Computed values

[r²SCAN] Cu₂La₂Ba₂S₄TeSe in Amm2, #38: maximum zone-centre vibrational frequency of the computational cell = 264.9 cm^-1
[r²SCAN] Ir₂Ni intermetallic in Immm, #71: volume per atom = 13.1 Å^3/atom
[GGA-PBEsol] BaAgI2Br in C2: conduction-band effective mass = 0.29 mₑ
[DFT-LDA] Cu2NiIn in P4/mmm: E_f = -0.05 eV atom⁻¹